First-principles data

Task: estimate the r2SCAN meta-GGA result for orthorhombic CoLa$_{4}$SbSn in Cmcm.
Answer: states at the Fermi level per eV per atom of its element (La 5d) 0.55, states at the Fermi level per eV per atom of its element (La 4f) 0.076, states at the Fermi level per eV per atom of its element (Co 3d) 0.24, states at the Fermi level per eV per atom of its element (Sn 5s) 0.006, states at the Fermi level per eV per atom of its element (Sn 5p) 0.14 and states at the Fermi level per eV per atom of its element (Sb 5s) 0.005

Q: What does r2SCAN meta-GGA give for Ti3Cr3Si5 in C2/m?
A: The mean Bader basin volume (Ti) is 10.0 Å³, the mean Bader basin volume (Cr) is 11.0 Å³ and the mean Bader basin volume (Si) is 16.5 Å³.

Task: estimate the r2SCAN meta-GGA result for rhombohedral CoPt$_{2}$Sc$_{4}$ in R-3m.
Answer: sizes of spin moments (with spin-orbit coupling, Co) 1.29 μB

Task: estimate the HSE06 hybrid DFT result for monoclinic Ba$_{3}$BrO$_{2}$ in P2$_{1}$/m.
Answer: calculated band gap 0.0 eV